First-principles data

According to SG4, Sb replacing As (site 1 of 2) in rhombohedral Y8SiAs4S3 in R-3m, #166 (1 in 8) has a near-Fermi-level density of states (DOS, window half-width ≈ 0.4 eV) of 0.249 states/eV per atom. According to optB86b-vdW, a neutral In vacancy in CaInO2Cl in C2/m (30-atom cell, from the pure elements) (remark: doubtful: it includes the strain energy of another functional's geometry) has a formation enthalpy of 8.44 eV.